* MgH(BH₄) (P2₁2₁2₁): r2SCAN magnetic moment per atom 0.0 μB per atom
* Ni2TiAl (Fm-3m): PBE magnetic moment per atom 0.0 μB per atom
* LaB₂N₃ (P6̄2m): r2SCAN magnetic moment per atom 0.0 μB per atom
* Mg₇Pd (C2/m): r2SCAN magnetic moment per atom 0.0 μB per atom
* Ba₄Ni₃O₉ (Imm2): r2SCAN+U (remark: the magnetic order is undecided) magnetic moment per atom 0.1 μB per atom
* KFeI₄ (I222): r2SCAN+rVV10 magnetic moment per atom 0.0 μB per atom
* FeRh4 (I4/m): r2SCAN magnetic moment per atom 0.0 μB per atom
* ScCrO3 (R3c): r2SCAN+rVV10 magnetic moment per atom 0.0 μB per atom
* Rb3NiO2(O2)2 (P1): r2SCAN+U magnetic moment per atom 0.2 μB per atom
* NiPa2O6 (P42/mnm): r2SCAN+U magnetic moment per atom 0.0 μB per atom
* PaPtSi (P-3m1): r2SCAN magnetic moment per atom 0.0 μB per atom
* FeNbV₂O₈ (Immm): r2SCAN+U magnetic moment per atom 0.0 μB per atom
* NaCl (I4/mmm): r2SCAN magnetic moment per atom 0.0 μB per atom
* Mn₃Ni₄Cu₂Al₃ (Immm): r2SCAN magnetic moment per atom 1.1 μB per atom
* SrLaCrO₄ (I4mm): PBE magnetic moment per atom 0.0 μB per atom
* KLaTc₂O₆ (P4/mmm): r2SCAN magnetic moment per atom 0.0 μB per atom